First-principles data

We ran PBEsol+SOC on Be2CdHgTe4 in #82 and found that its lowest ω_opt(Γ) (< 0 if imaginary) is 39.96 cm^-1. We ran LDA on Ge4MoTi in #65 and found that its volume per atom is 15.0 Å³ per atom. We ran PET-OMat-S (machine-learned potential) on Al2GaInP3Sb in #8 and found that its speed of sound (longitudinal, polycrystalline) is 5.353 km s⁻¹, its transverse wave speed c_T in a polycrystalline solid is 3.032 km s⁻¹ and its Debye temperature derived from elastic moduli is 347.2 K. When TaNbCuNi in P4mm is calculated with PBEsol (remark: without LO-TO splitting), the ω_max(Γ) is 234 cm^-1. When B4CuFe3Pr2 in #21 is calculated with PBEsol, the lowest ω_opt(Γ) (< 0 if imaginary) is 108.6 cm^-1. We ran revM06 on BeCdS4Zn2 in #160 and found that its calculated minimum direct band gap is 4.400 eV. We ran AM05 on Al2AsSb in #156 (P = 1 GPa) and found that its calculated band gap E_g is 0.35 eV. We ran AM05 on CaO2PbS in #99 (in the CaSnO2S lattice) (remark: doubtful: the gap is so narrow that the bands may be crossed or inverted) and found that its calculated minimum direct band gap is 0.107 eV. In experiments on unstrained RhSn2 (C16, I4/mcm), the band gap is 0 eV (a metal, no gap). When RhSn2 in #140 (+1% biaxial strain parallel to (001)) is calculated with HSE06, the calculated band gap E_g is 0.00 eV. We ran HSE06 on GeSi3 in #122 (under uniaxial strain of +3% in the [100] direction) and found that its lattice constant c is 10.90 angstrom, its ρ is 3.097 g/cm³, its mean NN distance is 2.380 angstrom, its shortest Ge–neighbor distance in the first coordination shell is 2.415 angstrom, its largest Ge–ligand distance in the first coordination shell is 2.415 angstrom and its mean lateral strain ε_lat is -0.751 %. When CoSi in Immm is calculated with HSE06, the volume per atom is 11.1 Å³ per atom. We ran PBEsol on AgLiP2Sr2 in #187 and found that its volume per atom is 22.0 Å³ per atom.